First-principles data

Task: estimate the r2SCAN result for the ordered In0.25Ga0.5Al0.25P (11-20) surface (space group P3m1, no. 156) (thickness t = 7.8 Å).
Answer: surface energy 0.73 J/m2

Task: estimate the PET-OMat-S (machine-learned potential) result for the (100) surface of Ag7In3 (space group C2/m) (14.6 Å film).
Answer: surface energy 0.65 J/m2